Simulation summary

One I atom captured by the Al monovacancy in Al3Sc (scandium trialuminide) in Pm-3m was studied in PBEsol on rescaled r²SCAN geometries (remark: not checked against measurements; the small cell strains the interstitial, raising its energy), where its log10 of the vacancy concentration per host atom required to trap 50% of the I at 100 °C equals -57.5, its log10 of the vacancy concentration per host atom required to trap 50% of the I at 400 °C equals -31.9 and its log10 of the vacancy concentration per host atom required to trap 50% of the I at 800 °C equals -20.0.

The point defect B_{Si} in low quartz (silica) (charge +1, spin 1, about C2 symmetry, nucleus: Si with 4 O at 1.60 to 1.66 Å, 3.55 Å from the atom with the most spin, mean of 2 alike) was studied in PBEsol on HSE06 geometries (remark: a lower, rearranged state exists; HSE06, which gave the structure, may spread the hole too far), where its Voronoi spin population of the atom equals 0.000 electrons.

Within RPBE//r²SCAN+rVV10, the reaction Si3H8(g) → Si2H5* + SiH3* (dissociative adsorption) at two neighbouring rebonded atoms at a step's foot (bare Si and bare Si) on H-covered Si(001)-(2×1) with rebonded SB step edges, apart from the reacting sites (cell cross-section 4.73 nm² parallel to the surface) (remark: r2SCAN+rVV10 missed its lab check on barriers; a barrierless path may exist) is found to have an Ea from the adsorbed state of 0.22 eV, an ETS − E(separated reactants) of 0.51 eV, a reverse activation barrier Ea(rev) of 2.48 eV and an overall kinetic barrier (largest cumulative energy climb between any state and a later one) of 0.51 eV.

the polar Pca2₁ phase of ZrO2 with 6.25 cat.% Ge (Zr30Ge2O64 SQS (one configuration), (111) film, in-plane strain -1% biaxial, single domain, long axis labelled 1, polarization axis labelled 3 with its sense taken from the fluorite parent) was studied in PBEsol (remark: not checked against measurements), where its second-order elastic constant C11 equals 324 GPa, its second-order elastic constant C22 equals 361 GPa, its second-order elastic constant C33 equals 366 GPa, its second-order elastic constant C23 equals 129 GPa, its second-order elastic constant C13 equals 108 GPa and its second-order elastic constant C12 equals 129 GPa.

Within r²SCAN+rVV10, the etch step *MoO2 + *O → MoO3(g) (the Mo is an adatom, and takes O from the terrace) on Mo(110) bearing 0.9 terrace O per nm² (simulation cell with a 1.12 nm² cross-section parallel to the surface) (remark: not checked against measurements) is found to have an energy change of reaction through to fully separated products of 7.58 eV, a reaction energy with the adsorbed products as the final state of 0.86 eV and an energy change on desorption of the gaseous product of 6.72 eV.

Within ωB97M-V/C-PCM//B3LYP-D4, the HF-facilitated reaction of water with SiCl2(OH)-Cl that breaks the Si–Cl bond in aqueous solution (extra explicit waters: 3, etchant: 1 M, mechanism: associative) (remark: this method missed its lab check) is found to have a Gibbs free energy change from the separated reactants to the product complex at 25 °C of -13.0 kJ/mol.

Within r2SCAN, the point defect Cu_{Si} in sinoite (disilicon dinitride oxide) (energetically preferred configuration in each charge state) (remark: not checked against measurements) is found to have a defect relaxation volume in charge state -3 at EF = E_VBM of 18.5 Å³, a relaxation volume at charge -3, Fermi level at the bottom of the conduction band of -13.4 Å³, a dΔE_f/dε for (001) in-plane biaxial strain (positive in tension), q = -3, εF = 0 at the VBM of -254 meV/% and a strain coefficient of the formation energy for uniaxial stress along [100], tension positive, charge state q = -3, EF = VBM of -127 meV/%.

A hydroxyl's O at interstitial H (charge +1) in amorphous InGaZnO4 with a low mass density of 5.24 g cm⁻³ was studied in HSE06 ΔSCF on r²SCAN geometries (remark: a learned potential made the glass; some sites aren't minima in HSE06; some sites include a lasting rearrangement of the glass), where its O 1s binding energy shift scatter (1σ, 31 sites) equals 0.47 eV.